gaseous YH(NHMe)2⁻, doublet, anion of: hydridobis(methylamido)yttrium
functional: ωB97X-D3(BJ)
Y-H distance (center to ligand): 2.073 Å
Y-N distance (center to ligand): 2.176 Å
smallest H-Y-N angle: 106 degrees
largest H-Y-N angle: 112 degrees
N-Y-N angle: 104 degrees

gas-phase ligand exchange between MoCl5 and SiH(CH3)3 to form MoHCl4 and SiCl(CH3)3
functional: transition-state theory with Eckart tunneling on PBE0-D3(BJ)//ωB97X-D3(BJ)
remark: not checked against measurements
log10 of the rate constant in cm³ molecule⁻¹ s⁻¹ (100 °C, high-pressure limit): -16.7
log10 of the rate constant in cm³ molecule⁻¹ s⁻¹ (200 °C, high-pressure limit): -16.4
log10 of the rate constant in cm³ molecule⁻¹ s⁻¹ (300 °C, high-pressure limit): -16.1
log10 of the rate constant in cm³ molecule⁻¹ s⁻¹ (400 °C, high-pressure limit): -15.9

SiO2 on 3C-SiC(001), Si atom (bonded to 4 C at 1.88 to 1.89 Å; 7.2 Å into the 3C-SiC from the interface) in a stack
functional: r2SCAN ΔSCF on HSE06 geometries
remark: atoms' shifts narrowly missed their lab check; one small model of the interface; the frozen core made Si's shifts 12% too large in test molecules
core-level Si 2p binding-energy shift (relative to the mean line inside the 3C-SiC): 0.00 eV

surface reaction Al(N(CH3)2)Cl2(ads) → Al(N(CH3)2)Cl(ads) + Cl(ads) on aluminum-terminated Al3Ta(110)
functional: harmonic transition-state theory on r2SCAN+rVV10//rev-vdW-DF2
remark: the same calculation in rev-vdW-DF2 missed its lab check on barriers
log10 of the forward rate constant in s⁻¹ (200 °C): 7.4
log10 of the forward rate constant in s⁻¹ (300 °C): 8.4
log10 of the forward rate constant in s⁻¹ (400 °C): 9.0
log10 of the backward rate constant in s⁻¹ (300 °C, per site at unit coverages): 12.7
log10 of the reaction probability per collision from the gas (300 °C): 0.0

Si(100)-(2×1):Cl with one Cl on each dimer atom, etch step (*Si)2(*SiCl)SiCl + HCl(g) → (*Si)(*SiCl)SiCl2 + *SiH (HCl breaking the Si-Si back bond), 1.18 nm² cell
functional: rev-vdW-DF2//r2SCAN+rVV10
remark: not checked against measurements
adsorption energy before reaction (negative if bound): -0.14 eV
reaction energy (from the separated reactants to the product): 0.17 eV

gas-phase dissociative ionization e⁻ + TiCl2(OEt) → TiCl(OEt) + Cl⁺ + 2 e⁻
functional: r2SCAN-D4//ωB97X-D3(BJ)
remark: not checked against measurements
thermochemical threshold energy at 0 K: 17.92 eV

amorphous SiO2 with 4.1 OH per nm², HfCl4 adsorbed on a full inhibitor layer of pivalic acid (bound by tBuCOOH + OH* → C5H9O2* + H2O; 2.8 per nm²), less one molecule per cell,, 1.45 nm² cell, gas at 10 Pa
functional: transition-state theory on optB88-vdW//r2SCAN+rVV10
remark: not checked against measurements; one patch of a glass that a learned potential made; the slab has a lower form; with estimated vibrations
log10 of the equilibrium fractional coverage by the intact molecule, ignoring reactions (250 °C): -1.3

Al0.75Sc0.25N in the flat-layer P6_3/mmc-type hexagonal structure (planarity imposed), with Ca on 4.17% and Zr on 4.17% of cation sites, stress-free, one quasi-random Al32Sc12Zr2Ca2N48 cell
functional: r2SCAN meta-GGA
remark: not checked against measurements
lattice constant a: 3.449 Å
lattice constant c: 4.319 Å

pristine copper (111) substrate, surface Cu atom (bonded to 9 Cu, and to Si of the adsorbate; level with the adsorbate-free surface's top heavy atom) beside reacted SiMeCl3 (split into CH3Cl2Si (on Cu) and Cl (on Cu)), coverage 1.14 per nm²
functional: r2SCAN+rVV10
remark: other products may be lower
shortest bond length Cu-Cu: 2.48 Å
longest bond length Cu-Cu: 2.55 Å
bond length Cu-Si (to the adsorbate): 2.25 Å

indium gallium zinc oxide (InGaZnO4) (space group P2/m, #10), Va_Zn–W_In center, Ga and Zn ordered in rows, charge +2, spin 1/2, on the In site with 6 O at a mean 2.19 Å, about C1 symmetry, nucleus: O with 2 Ga at 1.86 to 2.18 Å and 2 Zn at 2.01 to 2.02 Å, 2.55 Å from the atom with the most spin
functional: PBEsol on HSE06 geometries
remark: not fully relaxed
isotropic ¹⁷O hyperfine coupling a: -5.74 MHz
axial ¹⁷O hyperfine coupling b (A∥ = a + 2b): -18.0 MHz
quadrupole coupling eQVzz/h of ¹⁷O: -2.54 MHz
net spin on the atom (in its Voronoi cell): 0.109 electrons

a-InGaZnO (In:Ga:Zn = 1:4:1), O atom (bonded to 1 In and 2 Ga; 3.11 Å from the defect) at interstitial H (charge -1; as a hydroxyl; nearest metals Ga at 2.4 Å, Ga at 2.4 Å, Ga at 2.4 Å, Ga at 2.5 Å and Ga at 2.8 Å)
functional: HSE06 on r2SCAN geometries
remark: such values missed their lab check; a learned potential made the glass; it may ionize in a larger cell; metals trap two of the electrons, and in HSE06 such forms are almost never as stable as charge +1
quadrupole coupling C_Q of ¹⁷O: 5.56 MHz

clean (110) surface of molybdenum, reaction [C4H9O3P]H* + Ru(EtCp)2 → [C4H9O3P]Ru(EtCp)* + EtCpH (Ru(EtCp)2 = bis(ethylcyclopentadienyl)ruthenium) at a full inhibitor layer of butylphosphonic acid (bound by BuPO3H2 → PC4H10O3* + ½ H2; 5.9 per nm²), 1.54 nm² cell, gas at 10 Pa
functional: transition-state theory on rev-vdW-DF2//r2SCAN+rVV10
remark: not checked against measurements; a structure isn't fully relaxed; from a constrained structure, not a true saddle; the final products' energy is unknown; with estimated vibrations
log10 of the net rate per site in s⁻¹, ignoring competing reactions (150 °C): -90.7
log10 of the net rate per site in s⁻¹, ignoring competing reactions (250 °C): -73.7
log10 of the net rate per site in s⁻¹, ignoring competing reactions (350 °C): -62.1